DFT results

DFT-LDA gives tetragonal AgCd2AlS4 in I-42m a mean electron effective mass of 0.17 m_e.
DFT (r2SCAN) gives CaSnN2 in R-3m a mean electron effective mass of 0.20 m_e.
DFT (r2SCAN) gives Na2SrCoO4 in I-4 a mean electron effective mass of 1.96 m_e.
DFT (r2SCAN) gives IrRh3P8 in P1 a mean electron effective mass of 1.33 m_e.
DFT (PBEsol) predicts that tetragonal Na2TlPO4 in I-42m has a mean electron effective mass of 0.65 m_e.
DFT (r2SCAN) gives triclinic LaLu3W6O24 in P1 a mean electron effective mass of 3.03 m_e.
TASK gives triclinic MgAlGaS2Se2 in P1 a mean electron effective mass of 0.68 m_e.
TM predicts that orthorhombic cobalt phosphoselenide (CoPSe) in Pca2_1 has a mean electron effective mass of 1.77 m_e.
DFT-LDA gives Sc4N2Se3 in C2/m a mean electron effective mass of 0.68 m_e.
GAM predicts that monoclinic BaSr2Te2S in C2/c (remark: doubtful) has a mean electron effective mass of 0.45 m_e.
MS-PBEl predicts that trigonal KIrS2 in P-3m1 has a mean electron effective mass of 0.46 m_e.
DFT (r2SCAN) predicts that monoclinic Cs3Tl2GaO6 in C2/m has a mean electron effective mass of 0.31 m_e.